Ni2AgIn in P-3m1, Mg substituting for In (6-fold site), 1 in 9 by N12 -> density of states N(E) averaged over approximately E<sub>F</sub> ± 0.4 eV 0.808 states/eV per atom
Pb<sub>2</sub>SnSe<sub>2</sub>Te in P-3m1, trigonal, neutral Pb vacancy, 24-atom supercell, referenced to the pure elements by SOGGA (remark: doubtful: it includes the strain energy of another functional's geometry) -> formation energy E<sub>f</sub> 1.5 eV
InGa<sub>4</sub>Bi in P6/mmm, hexagonal, (11-20) face, 7.1 Å thick by HSE06 hybrid DFT (remark: doubtful: it includes the strain energy of another functional's geometry) -> surface formation energy 0.3 J m-2
Mg<sub>2</sub>Ir<sub>5</sub>B<sub>2</sub>Ge in P4/mbm, tetragonal, substitutional Sn on the Ge site, sublattice concentration 1/4 by HSE06 hybrid DFT -> density of states N(E) averaged over approximately E<sub>F</sub> ± 0.4 eV 0.112 states/eV per atom